Simulation summary

We ran DFT-PBE on SnWO5 in Pmn21 and found that its m_h* (harmonic average over directions) is 2.478 m0.
When HfO6Pb2Sn in P4/mmm, no. 123 is calculated with DFT (LDA) (remark: doubtful), the m_h* (harmonic average over directions) is 1.587 m0.
We ran DFT (LDA) on Ga2In2Sr in Imm2, no. 44 and found that its electronic density of states near the Fermi level (within about 0.2 eV) is 0.313 states/eV per atom.
When CoGe2Pt in P21, no. 4 is calculated with MACE-MPA-0 (machine-learned potential) (remark: doubtful: it relaxed to a cell whose proportions differ from the given one's by over 8%), the arithmetic mean of the Voigt and Reuss shear moduli is 17.70 GPa, the aggregate Young's modulus Y (VRH) is 50.10 GPa, the isotropic Poisson ratio (VRH) is 0.416, the longitudinal acoustic velocity (polycrystalline average) is 3.291 km/s, the transverse sound velocity v_t of the polycrystalline aggregate is 1.251 km/s and the elastic Debye temperature θ_D is 172.6 K.
When As8B5Sc3 in Pm, no. 6 is calculated with PET-MAD-S 1.6 (machine-learned potential), the formation energy is -0.25 eV atom⁻¹.
We ran DFT-PBEsol on thortveitite-type yttrium disilicate and found that its average electron effective mass is 0.52 m0.
We ran DFT-PBEsol on CdMg3Se4 in Amm2, no. 38 and found that its theoretical density is 3.730 g cm⁻³, its average nearest-neighbor distance ⟨d_NN⟩ is 2.567 Å, its unit-cell edge length a is 4.293 Å, its unit-cell parameter b is 10.15 Å, its lattice parameter c is 10.24 Å and its average Se-site bond length (4 nearest neighbors) is 2.590 Å.
We ran DFT (LDA) on Cu2GeO6Si in R3, no. 146 and found that its electronic density of states near the Fermi level (within about 0.2 eV) is 0.595 states/eV per atom, its spin polarization around the Fermi energy is -100 % and its maximum spin magnetic moment on a single atom is 0.622 Bohr magnetons.
We ran DFT (LDA) on trigonal platinum dibismuthide in P31m, no. 157 ((0001) plane strained biaxially by -1.5%) and found that its electronic density of states near the Fermi level (within about 0.2 eV) is 0.354 states/eV per atom and its mean in-plane stress (negative in compression) is -1.881 GPa.
When SnGe3O8 in C2/m is calculated with DFT-PBEsol, the formation energy is -1.58 eV atom⁻¹.
We ran r²SCAN+rVV10 on BO3PPb3 in P63/mmc, no. 194 and found that its arithmetic mean of the Voigt and Reuss shear moduli is 26.19 GPa, its aggregate Young's modulus Y (VRH) is 68.15 GPa, its C11 is 143.3 GPa, its C12 is 66.64 GPa, its C13 is 30.82 GPa and its C33 is 53.11 GPa.
We ran PET-OMAD-S (machine-learned potential) on Si4TaTi3 in Pmmm, no. 47 and found that its softest optical mode frequency at q = 0 (negative if unstable) is -41.11 1/cm.
We ran DFT-PBE on GeN8Si5 in I-4, no. 82 ((100) plane strained biaxially by +0.75%) and found that its lattice parameter c is 6.634 Å, its theoretical density is 3.811 g cm⁻³, its average nearest-neighbor distance ⟨d_NN⟩ is 1.761 Å, its shortest Si–X distance (X in the first shell) is 1.743 Å, its longest Si–X distance (X = first-shell neighbor) is 1.779 Å and its strain perpendicular to the (100) plane is -0.767 %.
When Ge3N8Sn3 in P-6, no. 174 is calculated with DFT (LDA), the calculated energy band gap is 0.81 eV.
We ran Stillinger-Weber (force field) on Cd7SeSTe5 in Cm and found that its V/N is 31.6 Å3/atom.
We ran PBEsol+D3(BJ) on Al2As3In2N in Pm, no. 6 (+2.4% [100] uniaxial strain) and found that its electronic density of states near the Fermi level (within about 0.2 eV) is 0.086 states/eV per atom.